Simulation summary

Sb2Se2Te [#160], arsenic at the selenium position (AsSe) (6-fold site), substituted fraction x = 1/14
functional: GAM
remark: doubtful: it includes the strain energy of another functional's geometry
substitution energy E_sub: 1.2 eV

HfNbMnCo [#216], (110) surface plane, film thickness 6.5 Å
functional: hybrid DFT (HSE06)
work function: 4.1 eV

Na2PbMnCl6 [R3], Se substituting for Cl (site 1 of 2), 1 in 24
functional: DFT-PBEsol
total magnetization of the cell: 19 μB
highest spin magnetic moment among all atomic sites: 4.413 μB

Cu3Au-type Pt3In, (111) surface plane, film thickness 9.2 Å
functional: r²SCAN+D3(BJ)+SOC
work function: 4.9 eV